{"formula": "orthorhombic Y2Mo3O12", "sg": "Pbcn", "xc": "r2SCAN meta-GGA", "splitting of the top two valence bands [eV]": 0.00}